1. B1 indium arsenide, substitutional Mo impurity at the In site (MoIn), site fraction 1/16: HSE06 (remark: doubtful) substitution energy E$_{sub}$ 0.47 eV
2. Ti$_{2}$Sn [P6$_{3}$/mmc], substitutional Si impurity at the Ti site (SiTi) (11-fold site), site fraction 1/24: HSE06 substitution energy E$_{sub}$ 1.82 eV
3. discandium carbide [P$\bar{3}$m1], substitutional Cd impurity at the Sc site (CdSc), site fraction 1/18: r²SCAN substitution energy E$_{sub}$ 1.35 eV
4. TiCoSi [P$\bar{6}$2m], substitutional Bi impurity at the Co site (BiCo), site fraction 1/9: r²SCAN substitution energy E$_{sub}$ 3.97 eV
5. ordered MgGe$_{0.5}$Si$_{0.5}$N$_{2}$ [Pmn2$_{1}$], substitutional In impurity at the Si site (InSi), site fraction 1/4: r²SCAN substitution energy E$_{sub}$ 5.34 eV
6. C15 TaV$_{2}$, substitutional Ag impurity at the vanadium site (Ag$_{\mathrm{V}}$), site fraction 1/16: PBEsol substitution energy E$_{sub}$ 0.66 eV
7. HfPdSn [P6$_{3}$mc], substitutional Zr impurity at the Hf site (ZrHf), site fraction 1/12: r²SCAN substitution energy E$_{sub}$ -0.36 eV
8. Cs$_{2}$TaSBr$_{5}$ [I4mm], substitutional Cl impurity at the Br site (ClBr) (site 2 of 2), site fraction 1/20: SCAN (remark: doubtful: it includes the strain energy of another functional's geometry) substitution energy E$_{sub}$ -0.43 eV
9. Sr$_{2}$Ca$_{6}$Ir [Fm$\bar{3}$m], substitutional Pt impurity at the Ir site (PtIr), site fraction 1/4: optB88-vdW (remark: doubtful: it includes the strain energy of another functional's geometry) substitution energy E$_{sub}$ -1.20 eV
10. LaNiBi [P6$_{3}$/mmc], substitutional Cd impurity at the Bi site (CdBi), site fraction 1/12: PET-MAD-S 1.6 (machine-learned potential) substitution energy E$_{sub}$ 1.64 eV
11. HfMoSb$_{4}$ [Cm], substitutional Sn impurity at the Sb site (SnSb) (next to 3 Hf and 2 Mo), site fraction 1/32: rev-vdW-DF2 (remark: doubtful: it includes the strain energy of another functional's geometry) substitution energy E$_{sub}$ 0.57 eV
12. SnSi$_{10}$C [Pm], substitutional Ga impurity at the Si site (GaSi) (site 10 of 10), site fraction 1/40: GAM (remark: doubtful: it includes the strain energy of another functional's geometry) substitution energy E$_{sub}$ 0.83 eV
13. A15 V$_{3}$Pt, substitutional Co impurity at the vanadium site (Co$_{\mathrm{V}}$), site fraction 1/24: SevenNet-l3i5 (machine-learned potential) substitution energy E$_{sub}$ 0.13 eV
14. Sc2AlN3 [Pmmn], Ga substituting for Sc (site 2 of 2), 1 in 16: HSE06 (remark: doubtful: it includes the strain energy of another functional's geometry) substitution energy E$_{sub}$ 4.07 eV
15. ordered In$_{0.8}$Ga$_{0.2}$P$_{0.8}$Sb$_{0.2}$ [Cm], substitutional O impurity at the P site (OP) (site 2 of 4), site fraction 1/12: BEEF-vdW substitution energy E$_{sub}$ -0.98 eV
16. CaBiO2I [Cmcm], S substituting for O, 1 in 12: SevenNet-0 (machine-learned potential) substitution energy E$_{sub}$ 3.13 eV
17. CaZnGe [P6$_{3}$/mmc], substitutional Ni impurity at the Zn site (NiZn), site fraction 1/8: HSE06 substitution energy E$_{sub}$ 0.50 eV
18. Hg$_{3}$Zn$_{4}$Te$_{7}$ [P1], substitutional Cd impurity at the Hg site (CdHg) (site 1 of 3), site fraction 1/6: PBEsol substitution energy E$_{sub}$ -0.48 eV
19. La$_{2}$PdZnAs$_{2}$O$_{2}$ [P$\bar{4}$m2], substitutional Se impurity at the As site (SeAs), site fraction 1/8: optB88-vdW (remark: doubtful: it includes the strain energy of another functional's geometry) substitution energy E$_{sub}$ -1.01 eV
20. YBiO3 [C2/c], Ge substituting for Bi, 1 in 8: PBEsol substitution energy E$_{sub}$ 0.37 eV
21. Zr$_{3}$Ir$_{4}$ [R$\bar{3}$], substitutional Zn impurity at the Ir site (ZnIr) (14-fold site), site fraction 1/16: r²SCAN substitution energy E$_{sub}$ 0.07 eV
22. Sc3Pd4Ag [R-3m], Cu substituting for Pd (next to 3 Ag, 6 Pd and 5 Sc), 1 in 16: PBEsol substitution energy E$_{sub}$ 1.12 eV
23. NiB$_{2}$SiO$_{6}$ [R$\bar{3}$], substitutional Fe impurity at the Ni site (FeNi), site fraction 1/7: r²SCAN (remark: doubtful: the run may have ended in a false, metastable or unconverged electronic or spin state) substitution energy E$_{sub}$ 0.19 eV
24. Ag$_{2}$CuSn [P4/mmm], substitutional Pd impurity at the Cu site (PdCu), site fraction 1/8: PBEsol substitution energy E$_{sub}$ -0.92 eV
25. C15 NbCo$_{2}$, substitutional Mg impurity at the Co site (MgCo), site fraction 1/16: PET-OMat-S (machine-learned potential) substitution energy E$_{sub}$ 1.17 eV
26. Sr3Ni4Cu4 [I-42m], Y substituting for Sr, 1 in 9: SG4 (remark: doubtful: it includes the strain energy of another functional's geometry) substitution energy E$_{sub}$ -0.71 eV
27. HfZrTiPdNi3As4 [P1], Si substituting for As (5-fold site), 1 in 12: MACE-MPA-0 (machine-learned potential) substitution energy E$_{sub}$ 0.33 eV
28. NbMoSe2Te2 [P-6m2], Fe substituting for Nb, 1 in 4: r2SCAN+rVV10 (remark: doubtful: a missing or small moment may come from starting with too little spin, or none) substitution energy E$_{sub}$ 2.58 eV
29. BaMgAg [Pnma], substitutional Li impurity at the Mg site (LiMg), site fraction 1/8: PBEsol substitution energy E$_{sub}$ 0.14 eV
30. Ba2Mg3In4Al [P-4m2], Cd substituting for In (site 3 of 3), 1 in 16: r2SCAN+rVV10+SOC (remark: doubtful: it includes the strain energy of another functional's geometry) substitution energy E$_{sub}$ 0.49 eV
31. InGaB2P4 [Amm2], Hf substituting for In, 1 in 4: r²SCAN substitution energy E$_{sub}$ -0.27 eV
32. half-Heusler LiAlSi, substitutional As impurity at the Si site (AsSi), site fraction 1/16: r²SCAN substitution energy E$_{sub}$ -0.44 eV